Relaxed structures from a DFT study of an ordered monolayer of the aminosilane C16H37NSi (O-H* + R-SiMe2(NMe2) → O-SiMe2R* + HNMe2, R = dodecyl) on hydroxylated monoclinic HfO2(001), with 7.6 bridging OH per nm²; 2.53 molecules per nm², 2 per cell

They can include metastable forms, forms that only their symmetry keeps from distorting, and reference structures, such as a clean host or a free molecule. Many lattices were held, and may come from another functional. Learned potentials proposed many of the starting structures, and made any amorphous part.

A slab (28 C, 72 H, 24 Hf, 54 O and 2 Si atoms), relaxed in rev-vdW-DF2 with the first 27 atoms held:
180
Lattice="-10.179 5.1842 0 -5.0895 -5.1842 0 0 0 48" pbc="T T F"
H -6.889 -3.223 1
H -11.978 1.961 1
H -6.889 1.961 1
O -6.349 -3.861 1.472
O -11.438 1.323 1.472
O -6.349 1.323 1.472
H -14.704 0.193 1.64
H -9.615 0.193 1.64
H -4.525 0.193 1.64
O -10.929 -1.299 1.774
O -5.84 -1.299 1.774
O -10.929 3.885 1.774
O -14.081 0.791 2.099
O -8.992 0.79 2.099
O -3.902 0.79 2.099
Hf -12.275 -0.218 2.691
Hf -7.185 -0.218 2.691
Hf -2.096 -0.218 2.691
Hf -5.11 -2.779 2.924
Hf -10.2 2.405 2.924
Hf -5.11 2.405 2.924
O -8.446 -1.747 3.217
O -3.356 -1.747 3.217
O -8.446 3.437 3.217
O -6.588 -3.959 4.028
O -11.677 1.225 4.028
O -6.588 1.225 4.028
O -11.234 -1.295 4.314
O -6.141 -1.298 4.308
O -11.233 3.888 4.313
O -4.276 -3.541 4.841
O -9.37 1.649 4.842
O -4.276 1.646 4.841
Hf -7.713 -2.412 5.203
Hf -2.624 -2.415 5.207
Hf -7.717 2.773 5.205
Hf -5.481 -4.969 5.662
Hf -10.572 0.218 5.662
Hf -5.478 0.214 5.657
O -8.873 -0.912 5.935
O -3.785 -0.924 5.948
O -8.88 4.259 5.957
O -7.049 -3.858 6.601
O -12.143 1.327 6.609
O -7.048 1.327 6.598
O -11.646 -1.345 6.888
O -6.55 -1.349 6.873
O -1.461 -1.347 6.889
O -4.729 -4.287 7.549
O -4.736 0.883 7.545
O -9.824 0.894 7.551
Hf -13.209 -0.233 7.835
Hf -8.121 -0.236 7.818
Hf -3.029 -0.237 7.827
Hf -5.884 -2.779 8.28
Hf -10.978 2.399 8.296
Hf -5.897 2.389 8.274
O -9.296 -1.717 8.585
O -4.21 -1.687 8.638
O -9.307 3.505 8.643
O -7.452 -3.908 9.174
O -12.557 1.278 9.197
O -7.474 1.284 9.17
O -7.001 -1.232 9.43
O -12.089 -1.238 9.473
O -1.908 -1.239 9.464
O -5.188 -3.4 10.3
O -10.293 1.793 10.296
O -5.192 1.757 10.273
Hf -8.513 -2.418 10.524
Hf -3.405 -2.413 10.575
Hf -8.508 2.781 10.576
Hf -11.518 0.207 10.813
Hf -6.447 0.21 10.791
Hf -1.337 0.215 10.798
O -9.646 -0.727 11.202
O -4.614 -0.759 11.34
O -9.662 4.441 11.351
H -9.016 -0.04 11.59
H -3.966 -0.063 11.661
H -14.105 -0.042 11.681
O -12.941 1.247 11.74
O -7.891 1.226 11.679
O -2.746 1.273 11.704
O -7.245 -1.36 11.991
O -2.149 -1.341 12.008
O -12.227 -1.403 12.064
H -6.693 -2.005 12.466
H -9.965 2.665 13.585
H -5.605 -4.506 13.712
H -9.433 -1.879 13.708
Si -11.93 -1.593 13.724
Si -1.995 -1.381 13.682
H -11.298 1.502 13.82
H -9.81 -0.155 13.903
H -7.901 1.325 13.89
H -4.44 -1.114 14.098
H -13.201 0.516 14.106
C -10.913 2.487 14.117
C -10.147 -1.17 14.159
H -2.201 1.063 14.166
H -6.177 1.257 14.221
C -1.402 0.311 14.262
H -3.919 -2.786 14.356
C -7.094 1.853 14.418
C -3.636 -1.734 14.538
C -13.071 -0.428 14.653
H -8.977 4.314 14.806
H -10.695 2.447 15.199
H -10.069 -1.27 15.257
H -1.105 0.25 15.321
H -7.564 -0.303 15.634
H -12.653 -0.2 15.648
C -7.406 1.835 15.926
C -3.537 -1.455 16.053
H -8.394 2.304 16.09
H -4.396 -4.117 16.183
H -3.535 -0.36 16.209
H -5.626 -1.925 16.395
H -2.566 -1.813 16.449
C -7.43 0.398 16.48
H -6.685 2.447 16.501
C -4.652 -2.09 16.893
H -6.447 0.154 16.921
H -8.542 -1.993 17.026
H -9.514 0.364 17.048
C -4.461 -3.584 17.145
H -10.532 4.136 17.26
H -6.555 -4.002 17.509
C -8.533 0.111 17.5
H -13.666 1.435 17.647
H -4.711 -1.572 17.869
C -8.534 -1.355 17.934
C -5.575 -4.195 17.991
H -4.598 1.34 18.249
C -10.511 4.671 18.231
H -10.659 -1.522 18.326
H -7.582 -1.584 18.449
H -8.428 0.77 18.384
H -11.566 2.072 18.409
H -2.411 -0.832 18.73
H -9.513 4.464 18.663
C -9.701 -1.762 18.83
H -5.618 -3.676 18.97
C -1.416 -1.076 19.149
C -4.579 1.935 19.185
C -11.501 2.601 19.381
H -5.631 -0.596 19.521
H -12.54 0.034 19.619
H -6.69 1.69 19.592
H -3.613 1.698 19.671
H -9.69 -1.158 19.759
H -10.505 2.349 19.795
H -3.404 -2.849 19.9
H -1.368 -0.556 20.126
C -5.723 1.483 20.091
C -12.59 2.083 20.32
C -5.641 0.001 20.453
C -12.521 0.579 20.584
H -6.702 -2.544 20.684
H -8.508 3.186 20.787
H -7.749 -0.266 20.858
H -4.671 -0.2 20.951
H -14.625 0.326 20.997
H -5.723 2.09 21.016
H -11.548 0.33 21.05
C -6.78 -0.491 21.345
H -12.525 2.625 21.284
C -13.658 0.072 21.472
C -6.699 -1.989 21.641
C -8.502 3.752 21.733
H -8.818 -2.293 22.063
H -5.726 -2.214 22.117
H -6.778 0.076 22.296
H -9.355 3.404 22.338
H -7.577 3.484 22.269
H -13.64 0.619 22.433
C -7.838 -2.494 22.527
H -7.767 -3.579 22.7
H -7.828 -1.995 23.509

A slab (28 C, 72 H, 24 Hf, 54 O and 2 Si atoms), relaxed in rev-vdW-DF2 with the first 27 atoms held:
180
Lattice="-10.179 5.1842 0 -5.0895 -5.1842 0 0 0 48" pbc="T T F"
H -6.889 -3.223 1
H -11.978 1.961 1
H -6.889 1.961 1
O -6.349 -3.861 1.472
O -11.438 1.323 1.472
O -6.349 1.323 1.472
H -14.704 0.193 1.64
H -9.615 0.193 1.64
H -4.525 0.193 1.64
O -10.929 -1.299 1.774
O -5.84 -1.299 1.774
O -10.929 3.885 1.774
O -14.081 0.791 2.099
O -8.992 0.79 2.099
O -3.902 0.79 2.099
Hf -12.275 -0.218 2.691
Hf -7.185 -0.218 2.691
Hf -2.096 -0.218 2.691
Hf -5.11 -2.779 2.924
Hf -10.2 2.405 2.924
Hf -5.11 2.405 2.924
O -8.446 -1.747 3.217
O -3.356 -1.747 3.217
O -8.446 3.437 3.217
O -6.588 -3.959 4.028
O -11.677 1.225 4.028
O -6.588 1.225 4.028
O -11.232 -1.294 4.31
O -6.141 -1.297 4.309
O -11.233 3.888 4.313
O -4.278 -3.539 4.842
O -4.28 1.65 4.845
O -9.369 1.651 4.843
Hf -7.713 -2.412 5.206
Hf -2.625 -2.414 5.206
Hf -7.714 2.772 5.203
Hf -5.482 -4.969 5.662
Hf -10.568 0.216 5.66
Hf -5.478 0.212 5.659
O -8.868 -0.907 5.934
O -3.783 -0.92 5.945
O -8.879 4.26 5.949
O -7.053 -3.859 6.605
O -12.14 1.327 6.605
O -7.05 1.326 6.603
O -6.549 -1.352 6.876
O -11.643 -1.349 6.877
O -1.464 -1.346 6.889
O -4.733 -4.292 7.547
O -9.825 0.888 7.556
O -4.741 0.872 7.551
Hf -13.207 -0.233 7.823
Hf -8.118 -0.237 7.822
Hf -3.032 -0.24 7.831
Hf -5.887 -2.785 8.283
Hf -10.978 2.4 8.289
Hf -5.895 2.39 8.274
O -9.281 -1.735 8.57
O -4.199 -1.712 8.618
O -9.309 3.506 8.634
O -7.457 -3.913 9.186
O -12.558 1.28 9.186
O -7.475 1.287 9.181
O -12.089 -1.232 9.444
O -6.993 -1.225 9.44
O -1.907 -1.241 9.472
O -5.19 -3.409 10.299
O -10.302 1.805 10.288
O -5.197 1.767 10.28
Hf -8.502 -2.425 10.521
Hf -3.407 -2.425 10.564
Hf -8.512 2.787 10.564
Hf -11.513 0.211 10.79
Hf -6.463 0.229 10.809
Hf -1.335 0.202 10.816
O -9.631 -0.725 11.157
O -4.615 -0.759 11.279
O -9.657 4.434 11.365
H -3.972 -0.073 11.623
H -9.017 -0.024 11.554
H -14.096 -0.042 11.682
O -12.95 1.227 11.726
O -7.938 1.238 11.693
O -2.728 1.279 11.727
O -12.175 -1.422 11.999
O -7.251 -1.351 12.002
O -2.17 -1.339 12.033
H -6.686 -2.002 12.455
H -5.225 1.391 13.064
Si -11.697 -1.804 13.571
H -10.115 0.176 13.627
H -9.284 -1.361 13.713
Si -2.212 -1.375 13.718
H -10.578 2.146 13.726
H -5.483 -4.874 13.807
H -6.792 0.839 13.784
C -6.013 1.612 13.812
H -4.539 -2.259 13.953
H -4.525 -0.476 14.026
C -10.17 -0.821 14.095
H -12.144 1.381 14.084
H -7.032 -4.149 14.275
C -3.983 -1.382 14.326
C -11.52 2.261 14.288
C -1.31 0.138 14.411
H -13.505 -0.377 14.466
H -8.909 3.1 14.474
C -8.068 3.782 14.671
H -5.504 1.558 14.792
H -3.992 -1.432 15.428
H -8.618 0.954 15.366
H -11.275 2.283 15.362
H -4.285 -3.912 15.592
C -10.033 -0.646 15.616
H -7.87 -0.611 15.696
H -7.819 3.715 15.743
C -0.891 -0.007 15.889
H -10.877 -0.045 16.006
C -8.718 0.042 15.985
H -10.525 4.228 16.033
H -10.095 -1.625 16.131
C -5.074 -4.05 16.354
H -5.645 -3.101 16.368
H -1.788 -0.069 16.535
H -7.258 2.077 17.052
H -12.781 1.993 17.151
C -8.593 0.433 17.456
H -6.432 0.587 17.517
C -4.39 -4.265 17.705
H -14.084 -0.078 17.713
H -9.469 1.053 17.741
C -7.313 1.218 17.747
H -3.822 -2.192 17.95
C -3.337 -3.188 17.98
H -8.637 -0.469 18.096
H -5.139 -4.28 18.52
H -11.165 -1.667 18.718
H -10.981 2.931 18.732
H -5.08 2.114 19.121
C -7.211 1.735 19.181
H -12.266 0.865 19.345
C -12.772 1.85 19.307
H -2.079 -1.24 19.414
H -8.138 2.288 19.435
C -6.006 2.65 19.405
C -11.749 2.966 19.531
H -7.163 0.88 19.881
H -3.324 -3.332 20.138
H -9.792 -0.277 20.371
H -9.374 4.177 20.377
C -10.969 -2.031 20.843
H -8.832 -1.697 20.804
C -11.067 2.927 20.899
H -0.577 -0.124 21.033
H -10.479 1.993 20.994
H -11.887 -1.475 21.115
C -9.75 -1.136 21.069
C -10.162 4.134 21.155
H -5.831 2.288 21.532
H -11.841 2.882 21.69
H -8.351 1.059 22.034
H -12.987 0.303 22.06
C -9.63 -0.617 22.501
H -7.479 -0.398 22.516
C -9.513 4.132 22.538
H -8.868 3.239 22.641
H -4.237 -4.091 22.73
H -10.52 -0.005 22.743
C -8.371 0.214 22.747
C -13.773 0.199 22.83
H -9.648 -1.472 23.206
H -10.299 4.028 23.311
C -13.131 0.176 24.217
C -8.276 0.747 24.176
H -12.47 -0.699 24.332
H -7.371 1.357 24.325
H -12.525 1.078 24.4
H -9.147 1.376 24.421
H -8.248 -0.079 24.906
H -13.897 0.12 25.007

A slab (28 C, 72 H, 24 Hf, 54 O and 2 Si atoms), relaxed in rev-vdW-DF2 with the first 27 atoms held:
180
Lattice="-10.179 5.1842 0 -5.0895 -5.1842 0 0 0 48" pbc="T T F"
H -6.889 -3.223 1
H -11.978 1.961 1
H -6.889 1.961 1
O -6.349 -3.861 1.472
O -11.438 1.323 1.472
O -6.349 1.323 1.472
H -14.704 0.193 1.64
H -9.615 0.193 1.64
H -4.525 0.193 1.64
O -10.929 -1.299 1.774
O -5.84 -1.299 1.774
O -10.929 3.885 1.774
O -14.081 0.791 2.099
O -8.992 0.79 2.099
O -3.902 0.79 2.099
Hf -12.275 -0.218 2.691
Hf -7.185 -0.218 2.691
Hf -2.096 -0.218 2.691
Hf -5.11 -2.779 2.924
Hf -10.2 2.405 2.924
Hf -5.11 2.405 2.924
O -8.446 -1.747 3.217
O -3.356 -1.747 3.217
O -8.446 3.437 3.217
O -6.588 -3.959 4.028
O -11.677 1.225 4.028
O -6.588 1.225 4.028
O -11.232 -1.294 4.311
O -6.142 -1.297 4.309
O -11.233 3.888 4.313
O -4.277 -3.539 4.842
O -9.369 1.651 4.843
O -4.28 1.65 4.846
Hf -7.714 -2.412 5.205
Hf -2.625 -2.414 5.205
Hf -7.714 2.772 5.203
Hf -5.483 -4.969 5.662
Hf -10.569 0.216 5.66
Hf -5.478 0.212 5.659
O -8.868 -0.907 5.934
O -3.782 -0.919 5.943
O -8.879 4.26 5.95
O -7.053 -3.858 6.605
O -12.14 1.327 6.605
O -7.05 1.327 6.603
O -6.549 -1.351 6.876
O -11.643 -1.348 6.878
O -1.463 -1.346 6.889
O -4.733 -4.292 7.547
O -9.825 0.888 7.556
O -4.741 0.872 7.551
Hf -13.208 -0.233 7.824
Hf -8.118 -0.237 7.822
Hf -3.032 -0.24 7.83
Hf -5.888 -2.786 8.281
Hf -10.978 2.4 8.289
Hf -5.896 2.39 8.274
O -9.281 -1.736 8.569
O -4.199 -1.713 8.616
O -9.309 3.506 8.635
O -7.458 -3.914 9.185
O -12.558 1.28 9.186
O -7.476 1.286 9.182
O -12.09 -1.232 9.448
O -6.992 -1.225 9.44
O -1.908 -1.241 9.471
O -5.191 -3.41 10.297
O -10.303 1.806 10.29
O -5.196 1.767 10.279
Hf -8.502 -2.424 10.519
Hf -3.408 -2.425 10.561
Hf -8.515 2.789 10.567
Hf -11.514 0.212 10.792
Hf -6.464 0.23 10.809
Hf -1.337 0.203 10.815
O -9.631 -0.723 11.151
O -4.616 -0.759 11.274
O -9.659 4.435 11.368
H -3.973 -0.075 11.621
H -9.018 -0.022 11.55
H -14.098 -0.041 11.684
O -12.953 1.228 11.725
O -7.94 1.24 11.694
O -2.727 1.281 11.726
O -12.176 -1.416 12.009
O -7.252 -1.35 12.001
O -2.173 -1.34 12.031
H -6.687 -2.002 12.454
H -5.205 1.397 13.023
Si -11.68 -1.81 13.573
H -10.106 0.178 13.638
H -9.271 -1.359 13.662
Si -2.217 -1.385 13.715
H -10.57 2.151 13.711
H -5.494 -4.88 13.82
H -6.76 0.831 13.76
C -5.984 1.605 13.784
H -4.538 -2.288 13.936
H -4.537 -0.506 14.019
C -10.147 -0.83 14.082
H -12.127 1.371 14.076
H -7.051 -4.157 14.27
C -3.99 -1.409 14.318
C -11.509 2.256 14.279
C -1.328 0.132 14.414
H -8.882 3.081 14.5
H -13.465 -0.4 14.557
C -8.032 3.748 14.709
H -5.46 1.542 14.756
H -4.006 -1.466 15.419
H -8.546 0.915 15.37
H -11.258 2.275 15.352
H -7.793 -0.673 15.538
H -4.331 -3.902 15.605
C -9.953 -0.694 15.602
H -7.762 3.632 15.772
C -8.612 -0.036 15.93
C -0.924 -0.012 15.896
H -10.773 -0.091 16.04
H -10.556 4.224 16.042
H -10.008 -1.685 16.094
C -5.113 -4.056 16.371
H -5.688 -3.11 16.406
H -1.827 -0.079 16.533
H -7.054 1.912 17.036
H -12.849 2.014 17.123
H -6.213 0.38 17.304
C -8.374 0.247 17.411
C -4.413 -4.297 17.709
H -14.109 -0.11 17.686
C -7.063 0.997 17.659
H -9.217 0.85 17.808
C -3.349 -3.233 17.995
H -8.378 -0.7 17.984
H -3.836 -2.24 18.074
H -5.149 -4.331 18.535
H -10.947 2.816 18.619
H -10.748 -2.037 18.674
H -4.695 1.697 18.992
C -6.837 1.39 19.117
H -12.202 0.71 19.176
C -12.695 1.701 19.252
C -5.593 2.254 19.327
H -1.961 -1.412 19.507
H -7.726 1.942 19.483
C -11.639 2.783 19.484
H -6.765 0.479 19.74
H -13.362 1.644 20.133
H -9.142 3.846 20.229
H -9.336 -0.715 20.297
H -8.357 -2.137 20.678
H -10.269 1.655 20.733
C -10.837 2.606 20.774
C -5.403 2.706 20.775
C -9.269 -1.584 20.979
H -10.453 4.715 21.034
H -11.399 -1.934 21.103
C -9.88 3.767 21.052
H -5.326 1.819 21.433
H -11.538 2.505 21.625
H -12.612 -0.186 21.914
H -7.872 0.614 21.921
C -9.111 -1.082 22.414
H -6.963 -0.831 22.369
H -8.522 2.738 22.387
C -9.147 3.651 22.388
C -7.858 -0.234 22.63
H -10.002 -0.487 22.691
C -13.36 -0.324 22.717
H -13.984 0.589 22.708
H -9.094 -1.945 23.109
H -9.889 3.51 23.198
H -12.009 -1.347 24.091
C -12.653 -0.453 24.065
C -7.729 0.294 24.058
H -6.826 0.912 24.183
H -12.02 0.422 24.28
H -8.598 0.916 24.328
H -7.673 -0.533 24.783
H -13.384 -0.548 24.886

A slab (28 C, 72 H, 24 Hf, 54 O and 2 Si atoms), relaxed in rev-vdW-DF2 with the first 27 atoms held:
180
Lattice="-10.179 5.1842 0 -5.0895 -5.1842 0 0 0 48" pbc="T T F"
H -6.889 -3.223 1
H -11.978 1.961 1
H -6.889 1.961 1
O -6.349 -3.861 1.472
O -11.438 1.323 1.472
O -6.349 1.323 1.472
H -14.704 0.193 1.64
H -9.615 0.193 1.64
H -4.525 0.193 1.64
O -10.929 -1.299 1.774
O -5.84 -1.299 1.774
O -10.929 3.885 1.774
O -14.081 0.791 2.099
O -8.992 0.79 2.099
O -3.902 0.79 2.099
Hf -12.275 -0.218 2.691
Hf -7.185 -0.218 2.691
Hf -2.096 -0.218 2.691
Hf -5.11 -2.779 2.924
Hf -10.2 2.405 2.924
Hf -5.11 2.405 2.924
O -8.446 -1.747 3.217
O -3.356 -1.747 3.217
O -8.446 3.437 3.217
O -6.588 -3.959 4.028
O -11.677 1.225 4.028
O -6.588 1.225 4.028
O -11.232 -1.296 4.312
O -6.144 -1.294 4.313
O -11.23 3.887 4.308
O -4.28 -3.533 4.845
O -9.365 1.644 4.84
O -4.281 1.652 4.843
Hf -7.716 -2.411 5.204
Hf -2.624 -2.41 5.204
Hf -7.714 2.769 5.205
Hf -5.479 -4.971 5.658
Hf -10.571 0.215 5.661
Hf -5.48 0.217 5.662
O -3.779 -0.905 5.933
O -8.871 4.267 5.939
O -8.879 -0.925 5.954
O -7.05 -3.856 6.603
O -12.141 1.326 6.602
O -7.052 1.327 6.607
O -1.461 -1.351 6.871
O -11.641 -1.347 6.886
O -6.555 -1.345 6.886
O -9.821 0.893 7.544
O -4.743 -4.31 7.551
O -4.733 0.893 7.555
Hf -13.212 -0.241 7.825
Hf -8.119 -0.232 7.829
Hf -3.027 -0.233 7.82
Hf -5.897 -2.792 8.278
Hf -10.98 2.397 8.275
Hf -5.887 2.401 8.29
O -9.313 -1.67 8.648
O -4.193 -1.729 8.569
O -9.286 3.464 8.605
O -7.478 -3.894 9.184
O -12.549 1.271 9.176
O -7.465 1.279 9.189
O -1.902 -1.22 9.435
O -12.087 -1.241 9.461
O -7.003 -1.232 9.464
O -5.197 -3.408 10.275
O -10.282 1.767 10.29
O -5.212 1.805 10.295
Hf -3.411 -2.416 10.513
Hf -8.499 2.752 10.547
Hf -8.519 -2.39 10.582
Hf -11.517 0.199 10.806
Hf -6.423 0.209 10.808
Hf -1.375 0.238 10.806
O -4.537 -0.72 11.163
O -9.703 4.431 11.243
O -9.666 -0.747 11.395
H -14.149 -0.069 11.59
H -3.924 -0.018 11.562
H -9.015 -0.041 11.713
O -7.861 1.232 11.73
O -2.85 1.244 11.699
O -12.908 1.283 11.708
O -7.077 -1.415 12.043
O -12.367 -1.344 12.011
O -2.153 -1.349 11.996
H -11.755 3.186 12.436
H -5.159 -3.835 12.959
Si -6.548 -1.859 13.587
H -4.152 -1.367 13.614
H -5.463 2.204 13.554
C -5.922 -3.634 13.738
H -1.616 0.781 13.723
Si -7.384 3.725 13.687
H -5.002 0.156 13.752
H -9.549 2.484 13.76
H -12.23 1.009 13.943
H -9.838 4.245 13.935
C -5.013 -0.885 14.112
C -9.165 3.418 14.207
H -10.723 0.144 14.333
H -6.867 1.357 14.255
C -6.309 2.303 14.254
C -11.823 0.129 14.471
H -8.808 -2.224 14.574
H -5.376 -3.722 14.696
H -8.315 -0.521 14.716
C -7.957 -1.562 14.786
H -2.614 -0.868 15.308
H -5.892 2.468 15.261
H -9.208 3.296 15.302
C -4.744 -0.885 15.629
H -3.311 0.728 15.596
H -7.639 -1.74 15.828
C -3.352 -0.326 15.934
H -9.431 1.033 15.929
H -4.817 -1.913 16.038
C -12.175 0.222 15.967
H -13.265 0.389 16.06
H -5.512 -0.289 16.16
H -11.556 2.289 16.2
H -11.973 -0.743 16.473
C -11.428 1.323 16.727
H -0.825 -0.243 16.841
C -9.938 1.033 16.911
H -7.303 1.945 16.865
H -9.812 0.008 17.312
H -6.647 -3.902 17.352
C -2.906 -0.406 17.394
H -9.438 3.059 17.501
C -1.514 0.2 17.589
H -2.902 -1.464 17.721
H -11.892 1.453 17.722
H -10.209 -2.402 17.756
C -9.227 2.023 17.834
C -7.715 1.808 17.882
H -3.634 0.119 18.042
H -7.5 0.755 18.149
H -14.146 0.289 18.317
H -7.969 -1.577 18.614
H -12.352 -1.395 18.625
C -5.466 2.595 18.794
C -6.987 2.741 18.85
H -4.744 -3.414 18.885
H -9.651 1.947 18.854
C -0.913 0.015 18.981
H -5.192 1.548 19.02
C -4.635 -4.495 19.105
H -10.995 4.118 19.201
H -5.65 -0.894 19.51
H -10.108 -0.608 19.538
C -8.293 -1.78 19.656
C -9.813 -1.654 19.748
H -1.6 0.423 19.747
H -12.142 0.877 19.722
H -8 -2.827 19.864
H -7.34 2.554 19.884
H -7.804 0.199 20.374
H -12.943 2.321 20.351
C -6.023 -1.029 20.54
C -14.135 0.518 20.464
C -12.79 1.24 20.543
C -7.54 -0.849 20.608
H -13.988 -0.561 20.668
H -10.136 -1.858 20.788
H -5.732 -2.042 20.864
H -10.076 1.362 21.039
H -5.497 -0.308 21.186
H -4.624 -4.292 21.265
H -7.89 -1.027 21.642
H -10.815 2.829 21.689
C -12.046 1.057 21.865
C -10.681 1.747 21.881
H -11.91 -0.025 22.058
H -12.663 1.443 22.698
C -9.916 1.545 23.187
H -8.925 2.023 23.154
H -9.763 0.472 23.392
H -10.467 1.971 24.041

A slab (12 H, 24 Hf and 54 O atoms), relaxed in rev-vdW-DF2 with the first 27 atoms held:
90
Lattice="-10.179 5.1842 0 -5.0895 -5.1842 0 0 0 48" pbc="T T F"
H -6.889 -3.223 1
H -11.978 1.961 1
H -6.889 1.961 1
O -6.349 -3.861 1.472
O -11.438 1.323 1.472
O -6.349 1.323 1.472
H -14.704 0.193 1.64
H -9.615 0.193 1.64
H -4.525 0.193 1.64
O -10.929 -1.299 1.774
O -5.84 -1.299 1.774
O -10.929 3.885 1.774
O -14.081 0.791 2.099
O -8.992 0.79 2.099
O -3.902 0.79 2.099
Hf -12.275 -0.218 2.691
Hf -7.185 -0.218 2.691
Hf -2.096 -0.218 2.691
Hf -5.11 -2.779 2.924
Hf -10.2 2.405 2.924
Hf -5.11 2.405 2.924
O -8.446 -1.747 3.217
O -3.356 -1.747 3.217
O -8.446 3.437 3.217
O -6.588 -3.959 4.028
O -11.677 1.225 4.028
O -6.588 1.225 4.028
O -11.232 -1.296 4.312
O -6.143 -1.296 4.312
O -11.233 3.887 4.312
O -4.276 -3.542 4.839
O -9.364 1.641 4.838
O -4.276 1.643 4.839
Hf -7.714 -2.414 5.205
Hf -2.625 -2.415 5.205
Hf -7.714 2.77 5.205
Hf -5.481 -4.969 5.661
Hf -10.569 0.216 5.66
Hf -5.48 0.216 5.66
O -3.789 -0.925 5.95
O -8.879 -0.926 5.951
O -8.881 4.256 5.951
O -7.051 -3.86 6.604
O -12.141 1.324 6.604
O -7.05 1.324 6.605
O -6.554 -1.35 6.882
O -1.465 -1.35 6.882
O -11.644 -1.35 6.881
O -4.73 -4.288 7.545
O -9.818 0.9 7.542
O -4.728 0.898 7.543
Hf -13.211 -0.239 7.827
Hf -8.122 -0.238 7.827
Hf -3.031 -0.238 7.827
Hf -5.891 -2.787 8.284
Hf -10.982 2.396 8.284
Hf -5.892 2.396 8.283
O -9.318 -1.68 8.634
O -4.225 -1.682 8.634
O -9.316 3.502 8.635
O -7.467 -3.906 9.186
O -12.557 1.276 9.187
O -7.467 1.276 9.187
O -12.094 -1.241 9.447
O -7.005 -1.24 9.445
O -1.914 -1.239 9.447
O -5.179 -3.426 10.288
O -10.268 1.755 10.285
O -5.179 1.756 10.283
Hf -8.499 -2.427 10.555
Hf -3.409 -2.427 10.557
Hf -8.499 2.756 10.556
Hf -11.516 0.205 10.807
Hf -6.425 0.205 10.806
Hf -1.337 0.206 10.807
O -9.681 -0.778 11.348
O -4.589 -0.776 11.345
O -9.682 4.405 11.349
O -12.873 1.283 11.741
O -7.785 1.281 11.74
O -2.701 1.279 11.739
H -14.139 -0.148 11.789
H -9.047 -0.145 11.787
H -3.956 -0.142 11.781
O -12.33 -1.353 12.001
O -7.239 -1.354 11.999
O -2.15 -1.351 12.002
H -6.739 -1.997 12.529
H -11.825 3.187 12.526
H -6.738 3.186 12.527
